First-principles data

Crystal	Space group	Case	Method	Remark	E$_{form}$ [eV]
Al$_6$P$_2$AsSb$_3$	P3m1	neutral aluminum monovacancy (V$_\text{Al}$) (next to 3 P and 1 Sb), 48-atom cell, from the pure elements	optB88-vdW	doubtful: it includes the strain energy of another functional's geometry	3.01
SrCuP	P$\bar{6}$m2	neutral copper antisite on the phosphorus site (Cu$_\text{P}$), 24-atom cell, from the pure elements	HSE06 hybrid DFT	doubtful: it includes the strain energy of another functional's geometry	3.44
YSc4AlN6	Pmm2	neutral Y vacancy, 48-atom cell, from the pure elements	DFT (PBEsol)	doubtful	8.27
In$_7$GaTe$_2$Se$_6$	P3m1	neutral gallium antisite on the selenium site (Ga$_\text{Se}$) (site 6 of 6), 48-atom cell, from the pure elements	r2SCAN+rVV10	-	3.21
WRh$_3$	C2/m	neutral nitrogen in an interstitial position (N$_\text{i}$), 32-atom cell, Rh-rich	r2SCAN meta-GGA	-	1.14
HfWN	P3m1	neutral hafnium monovacancy (V$_\text{Hf}$), 27-atom cell, from the pure elements	HSE06 hybrid DFT	doubtful: it includes the strain energy of another functional's geometry	3.08
Y$_5$RuIn$_4$	P4/mmm	neutral yttrium monovacancy (V$_\text{Y}$) (site 2 of 3), 40-atom cell, from the pure elements	MACE-MPA-0 (machine-learned potential)	-	1.66
Ag9Cu3Sn4	Pm	neutral H interstitial, 32-atom cell, from the pure elements	r2SCAN+D3(BJ)-ATM	-	0.70
Co$_2$GaGe	Fm$\bar{3}$m	neutral germanium antisite on the cobalt site (Ge$_\text{Co}$), 32-atom cell, from the pure elements	r2SCAN meta-GGA	doubtful	3.25
MnWO4 (manganese tungstate)	P-1	neutral Mn-on-W antisite defect (Mn_W), 36-atom supercell, referenced to the pure elements	r2SCAN meta-GGA	-	1.36
Co4GaAl3	Pmmm	neutral Al vacancy (site 1 of 2), 32-atom cell, from the pure elements	DFT (PBEsol)	-	3.32
Mg$_3$Y$_3$PdAuCu	P3	neutral yttrium antisite on the magnesium site (Y$_\text{Mg}$), 27-atom cell, from the pure elements	SG4	doubtful: it includes the strain energy of another functional's geometry	0.42